## ZnIr<sub>4</sub>Nb<sub>3</sub> (P4/mmm, No. 123), (110) surface, thickness t = 6.1 Å
GGA-PBEsol results
electronic DOS in a window of about ±0.2 eV centered on the Fermi energy: 1.026 states/eV per atom

## Ag<sub>5</sub>Pt<sub>7</sub> (C2/m, No. 12), (001) surface, thickness t = 6.9 Å
DFT-LDA results
E<sub>vac</sub> − E<sub>F</sub>: 5.85 eV

## SnGe3Se3Te (Cm)
HSE results
theoretical electronic band gap: 0.68 eV

## ZnBeMg<sub>4</sub>S<sub>4</sub>Se<sub>2</sub> (Amm2, No. 38)
PET-OMat-S+D3(BJ) (machine-learned potential) results
E<sub>form</sub>: -1.11 eV per atom

## MoTa (P4/nmm, No. 129), (100) surface, thickness t = 8.0 Å
r²SCAN results
electronic DOS in a window of about ±0.2 eV centered on the Fermi energy: 0.900 states/eV per atom

## Al<sub>4</sub>CuNiCo<sub>2</sub> (P4/mmm, No. 123)
r²SCAN results
length of lattice vector a: 5.712 Å
lattice constant c: 2.922 Å

## stannite-type CdCu<sub>2</sub>SiTe<sub>4</sub>
r²SCAN results
length of lattice vector a: 6.152 Å
lattice constant c: 11.85 Å
experimental value: a = 6.11, c = 11.811 Å (stannite, 300 K)

## Sn<sub>2</sub>Ag<sub>2</sub>Ba (I4/mmm, No. 139), (100) surface, thickness t = 9.6 Å
r²SCAN results
electronic DOS in a window of about ±0.2 eV centered on the Fermi energy: 0.411 states/eV per atom

## K2NiF4-type CoK<sub>2</sub>F<sub>4</sub> (I4/mmm, No. 139)
PET-OMat-S (machine-learned potential) results
volume: 16.1 Å^3/atom

## Al<sub>3</sub>Zr<sub>2</sub>Hf<sub>2</sub> (P6/mmm, No. 191), Ta substitutional on Zr (Ta<sub>Zr</sub>), 1 out of 12
optB86b-vdW results
remark: doubtful: it includes the strain energy of another functional's geometry
ΔE<sub>sub</sub>: 0.77 eV

## CuAgCo<sub>2</sub> (R3m, No. 160), (11-20) surface, thickness t = 3.9 Å
HSE results
remark: doubtful: the run may have ended in a false, metastable or unconverged electronic or spin state
E<sub>vac</sub> − E<sub>F</sub>: 4.02 eV

## Ti<sub>4</sub>HfC<sub>2</sub>N<sub>3</sub> (R3m, No. 160)
rev-vdW-DF2 results
electronic DOS in a window of about ±0.4 eV centered on the Fermi energy: 0.338 states/eV per atom